Simulation summary

| Compound | Symmetry | Functional | Volume [Å³ per atom] |
|---|---|---|---|
| GaBSb₂ | C2/m | r2SCAN | 19.7 |